DFT results

With BEEF-vdW, we obtain for MgHf2In3(100) [Cmmm] (4.2 Å thick film) a D(E) averaged from about 0.2 eV below to about 0.2 eV above E_F of 1.037 states/eV per atom.
Calculations on the (101) surface of Co5GeSi4 [P4/m] (9.7 Å film) with r2SCAN+rVV10 yield a D(E) averaged from about 0.2 eV below to about 0.2 eV above E_F of 0.660 states/eV per atom.
Calculations on Rh2Sn(001) [Pnma] (16.0 Å thick film) with DFT (r2SCAN) yield a D(E) averaged from about 0.2 eV below to about 0.2 eV above E_F of 0.809 states/eV per atom.
With BEEF-vdW, we obtain for Zr3IrGa5(10-10) [P-62m] (11.5 Å thick film) a D(E) averaged from about 0.2 eV below to about 0.2 eV above E_F of 0.306 states/eV per atom.
Calculations on NaCl-type InSe(001) (8.7 Å thick film) with DFT (r2SCAN) yield a D(E) averaged from about 0.2 eV below to about 0.2 eV above E_F of 0.390 states/eV per atom.
Calculations on Zr2VC [P63/mmc] with HSE03 yield a D(E) averaged from about 0.2 eV below to about 0.2 eV above E_F of 0.634 states/eV per atom, a spin polarization ratio near the Fermi energy of -6.57 % and a largest single-site spin moment (m_max) of 2.164 μ_B.
Calculations on Ti2MoAu [P4/mmm] with hybrid DFT (HSE06) yield a D(E) averaged from about 0.2 eV below to about 0.2 eV above E_F of 0.622 states/eV per atom and a ⟨v_F⟩ of 3.971 10⁵ m/s.
Calculations on TaV5W4(110) [P4/mmm] (8.7 Å thick film) with r2SCAN+SOC yield a D(E) averaged from about 0.2 eV below to about 0.2 eV above E_F of 0.958 states/eV per atom.
Calculations on ScAu8Ga2(001) [C2/m] (19.4 Å thick film) with hybrid DFT (HSE06) yield a D(E) averaged from about 0.2 eV below to about 0.2 eV above E_F of 0.225 states/eV per atom.
Calculations on TiTaMo2(010) [Cmcm] (8.9 Å thick film) with HSE03 yield a D(E) averaged from about 0.2 eV below to about 0.2 eV above E_F of 0.900 states/eV per atom.
With r2SCAN+D3(BJ), we obtain for In3Se [R-3m] a D(E) averaged from about 0.2 eV below to about 0.2 eV above E_F of 0.361 states/eV per atom and a ⟨v_F⟩ of 8.935 10⁵ m/s.
With r2SCAN+SOC, we obtain for MgScAu2Si2(11-20) [P-6m2] (8.4 Å thick film) a D(E) averaged from about 0.2 eV below to about 0.2 eV above E_F of 0.390 states/eV per atom.
With DFT-PBEsol, we obtain for Ti3AuAl2(010) [Cmmm] (5.9 Å thick film) a D(E) averaged from about 0.2 eV below to about 0.2 eV above E_F of 1.425 states/eV per atom.
Calculations on an atomically thin sheet of VPt2S4Te2 [C2/m] (1 monolayer) with HSE06+D3(BJ) (remark: doubtful) yield a D(E) averaged from about 0.2 eV below to about 0.2 eV above E_F of 0.121 states/eV per atom, a spin polarization ratio near the Fermi energy of 76.78 % and a largest single-site spin moment (m_max) of 1.464 μ_B.
Calculations on TaWN2(010) [Cmc21] (8.7 Å thick film) with DFT (r2SCAN) yield a D(E) averaged from about 0.2 eV below to about 0.2 eV above E_F of 0.316 states/eV per atom.
With hybrid DFT (HSE06), we obtain for Hf4VN4 [I4/m] a D(E) averaged from about 0.2 eV below to about 0.2 eV above E_F of 0.258 states/eV per atom.
Calculations on Ti2MoPd(110) [Fm-3m] (4.4 Å thick film) with hybrid DFT (HSE06) yield a D(E) averaged from about 0.2 eV below to about 0.2 eV above E_F of 0.588 states/eV per atom.
Calculations on CaZn2AlSi(010) [Imm2] (12.3 Å thick film) with DFT (r2SCAN) (remark: doubtful) yield a D(E) averaged from about 0.2 eV below to about 0.2 eV above E_F of 0.294 states/eV per atom.
With DFT-PBEsol, we obtain for a (100) film of Fe10Si (about 10 Å thick) a D(E) averaged from about 0.2 eV below to about 0.2 eV above E_F of 0.985 states/eV per atom, a spin polarization ratio near the Fermi energy of -14.07 % and a largest single-site spin moment (m_max) of 2.858 μ_B.
With DFT (LDA), we obtain for the (110) surface of Co5InAl4 [P4/mmm] (6.0 Å film) a D(E) averaged from about 0.2 eV below to about 0.2 eV above E_F of 1.019 states/eV per atom.
Calculations on ScNbSi(100) [P4/nmm] (9.6 Å thick film) with r2SCAN+rVV10 yield a D(E) averaged from about 0.2 eV below to about 0.2 eV above E_F of 1.052 states/eV per atom.
With DFT-PBEsol, we obtain for Ta2Si(100) [I4/mcm] (15.3 Å thick film) a D(E) averaged from about 0.2 eV below to about 0.2 eV above E_F of 0.747 states/eV per atom.
Calculations on Hf2Ni3CuAl2(11-20) [P3m1] (8.2 Å thick film) with DFT-PBEsol yield a D(E) averaged from about 0.2 eV below to about 0.2 eV above E_F of 0.710 states/eV per atom.
With DFT (r2SCAN), we obtain for LaIrSb(10-10) [P-62m] (6.5 Å thick film) a D(E) averaged from about 0.2 eV below to about 0.2 eV above E_F of 0.685 states/eV per atom.